AuCo2Sn in P-6m2 was studied in SevenNet-l3i5 (machine-learned potential), where its minimum optical phonon frequency ω_min at the Γ point (imaginary modes negative) equals 89.83 cm-1.

Within PBE, SrAg₂ZrS₄ in Cmm2 is found to have a formation enthalpy of -1.12 eV atom⁻¹.

Ca₂PbSnO₆ in P4/mmm was studied in MACE-MPA-0 (machine-learned potential), where its minimum optical phonon frequency ω_min at the Γ point (imaginary modes negative) equals -237.8 cm-1.

Within PBE, Mg₄HfSiO₈ in C2/m (ε_[010] = +1%, uniaxial) is found to have an E_strain of 0.510 meV/atom and an applied uniaxial stress (σ > 0 for tension) of 1.655 GPa.